At the DFT (r2SCAN) level, W substituting for Ni at the (011) twin boundary in MnP-type NiSi (3.01 solute atoms per nm²) shows a shortest tungsten-silicon distance of 2.36 Å, a shortest tungsten-nickel distance of 2.63 Å, a Bader charge on the tungsten solute of 0.19 e and a solute-induced expansion normal to the boundary (relative to the clean boundary) of 0.14 Å.